Computed values

Th2YH6 in No. 71, spin-orbit: if heavy by the Boltzmann equation for a metal (on r²SCAN's electron-phonon coupling, with PBEsol's spin-orbit correction) => resistivity due to electron-phonon scattering at 300 K 10.43 μΩ·cm, ρ_ph(300 K) along the best-conducting direction (r2SCAN, SOC-corrected where applicable) 9.88 μΩ·cm, ratio of worst-direction to best-direction resistivity in r2SCAN, after any SOC correction 1.17, electron MFP at 300 K (r²SCAN, incl. SOC correction if any) 23.4 nm, Drude momentum relaxation time of electrons at 300 K in r2SCAN, with any spin-orbit coupling correction included 38.2 fs, r2SCAN resistivity of a square wire of width 8 nm at 300 K, including any spin-orbit correction 24.9 μΩ·cm
GaNiGe in No. 216, spin-orbit: if heavy by phonons alone in r²SCAN, at 300 K => resistivity due to electron-phonon scattering at 300 K 9.58 μΩ·cm, electron MFP at 300 K (r²SCAN, incl. SOC correction if any) 10.0 nm
Be2VTi5B10 in No. 38, spin-orbit: if heavy by phonons alone in r²SCAN, at 300 K => resistivity due to electron-phonon scattering at 300 K 10.99 μΩ·cm, electron MFP at 300 K (r²SCAN, incl. SOC correction if any) 19.5 nm
Al6RhCo in No. 157, spin-orbit: if heavy by phonons alone in r²SCAN, at 300 K => resistivity due to electron-phonon scattering at 300 K 17.79 μΩ·cm, electron MFP at 300 K (r²SCAN, incl. SOC correction if any) 21.4 nm
CoFe6Ti in No. 139 by phonons alone in PBEsol, with the spins held in order, at 300 K => resistivity due to electron-phonon scattering at 300 K 11.63 μΩ·cm, mean free path of conduction electrons at 300 K limited by lattice vibrations alone 8.8 nm
Ag3Mn in No. 129 by phonons alone in PBEsol, with the spins held in order, at 300 K => resistivity due to electron-phonon scattering at 300 K 14.42 μΩ·cm, mean free path of conduction electrons at 300 K limited by lattice vibrations alone 17.0 nm
WTi3C4 in No. 194, spin-orbit: if heavy by the Boltzmann equation for a metal (on r²SCAN's electron-phonon coupling, with PBEsol's spin-orbit correction) => resistivity due to electron-phonon scattering at 300 K 38.68 μΩ·cm, ρ_ph(300 K) along the best-conducting direction (r2SCAN, SOC-corrected where applicable) 28.78 μΩ·cm, ratio of worst-direction to best-direction resistivity in r2SCAN, after any SOC correction 4.30, electron MFP at 300 K (r²SCAN, incl. SOC correction if any) 24.9 nm, Drude momentum relaxation time of electrons at 300 K in r2SCAN, with any spin-orbit coupling correction included 43.0 fs, r2SCAN resistivity of a square wire of width 8 nm at 300 K, including any spin-orbit correction 80.7 μΩ·cm
ScMg2AlB8 in P6/mmm, spin-orbit: if heavy by phonons alone in r²SCAN, at 300 K => resistivity due to electron-phonon scattering at 300 K 8.75 μΩ·cm, electron MFP at 300 K (r²SCAN, incl. SOC correction if any) 23.5 nm
Y5Sb4Se in I4/m, spin-orbit: if heavy by the Boltzmann equation for a metal (on r²SCAN's electron-phonon coupling, with PBEsol's spin-orbit correction) => resistivity due to electron-phonon scattering at 300 K 22.15 μΩ·cm, ρ_ph(300 K) along the best-conducting direction (r2SCAN, SOC-corrected where applicable) 22.10 μΩ·cm, ratio of worst-direction to best-direction resistivity in r2SCAN, after any SOC correction 1.00, electron MFP at 300 K (r²SCAN, incl. SOC correction if any) 15.7 nm, Drude momentum relaxation time of electrons at 300 K in r2SCAN, with any spin-orbit coupling correction included 21.2 fs, r2SCAN resistivity of a square wire of width 8 nm at 300 K, including any spin-orbit correction 46.2 μΩ·cm
TiGeAs in No. 129, spin-orbit: if heavy by phonons alone in r²SCAN, at 300 K => resistivity due to electron-phonon scattering at 300 K 23.89 μΩ·cm, electron MFP at 300 K (r²SCAN, incl. SOC correction if any) 7.4 nm
ZrHfAs2 in No. 166, spin-orbit: if heavy by the Boltzmann equation for a metal (on r²SCAN's electron-phonon coupling, with PBEsol's spin-orbit correction) => resistivity due to electron-phonon scattering at 300 K 45.26 μΩ·cm, ρ_ph(300 K) along the best-conducting direction (r2SCAN, SOC-corrected where applicable) 44.71 μΩ·cm, ratio of worst-direction to best-direction resistivity in r2SCAN, after any SOC correction 1.04, electron MFP at 300 K (r²SCAN, incl. SOC correction if any) 2.5 nm, Drude momentum relaxation time of electrons at 300 K in r2SCAN, with any spin-orbit coupling correction included 3.2 fs, r2SCAN resistivity of a square wire of width 8 nm at 300 K, including any spin-orbit correction 58.1 μΩ·cm
ScTi2Ru3 in P4/mmm, spin-orbit: if heavy by phonons alone in r²SCAN, at 300 K => resistivity due to electron-phonon scattering at 300 K 4.85 μΩ·cm, electron MFP at 300 K (r²SCAN, incl. SOC correction if any) 30.0 nm
Cu2CaKH6 in No. 225, spin-orbit: if heavy by phonons alone in r²SCAN, at 300 K => resistivity due to electron-phonon scattering at 300 K 17.73 μΩ·cm, electron MFP at 300 K (r²SCAN, incl. SOC correction if any) 12.8 nm
GaNi8Co4Fe3 in No. 139 by phonons alone in PBEsol, with the spins held in order, at 300 K => resistivity due to electron-phonon scattering at 300 K 3.72 μΩ·cm, mean free path of conduction electrons at 300 K limited by lattice vibrations alone 43.0 nm
Ti2TlC in R-3m, spin-orbit: if heavy by the Boltzmann equation for a metal (on r²SCAN's electron-phonon coupling, with PBEsol's spin-orbit correction) => resistivity due to electron-phonon scattering at 300 K 15.37 μΩ·cm, ρ_ph(300 K) along the best-conducting direction (r2SCAN, SOC-corrected where applicable) 11.73 μΩ·cm, ratio of worst-direction to best-direction resistivity in r2SCAN, after any SOC correction 3.45, electron MFP at 300 K (r²SCAN, incl. SOC correction if any) 12.0 nm, Drude momentum relaxation time of electrons at 300 K in r2SCAN, with any spin-orbit coupling correction included 22.4 fs, r2SCAN resistivity of a square wire of width 8 nm at 300 K, including any spin-orbit correction 22.3 μΩ·cm
TiMgSc2B4N2 in No. 166, spin-orbit: if heavy by phonons alone in r²SCAN, at 300 K => resistivity due to electron-phonon scattering at 300 K 11.09 μΩ·cm, electron MFP at 300 K (r²SCAN, incl. SOC correction if any) 32.9 nm